Calculated properties

monoclinic AgHg2InSe2S2 [Cm] was studied in PET-OMat-S (machine-learned potential), where its volume equals 28 Å³ per atom.
Within MACE-MPA-0 (machine-learned potential), monoclinic Zr4CB3 [P2/m] is found to have a shear modulus (Hill average) of 85.86 GPa, a Young's modulus (Hill average) of 217.1 GPa, a Poisson's ratio (Hill average) of 0.264, a longitudinal speed of sound in a polycrystal of 6.656 km/s, a transverse speed of sound in a polycrystal of 3.767 km/s and an elastic Debye temperature of 517.0 K.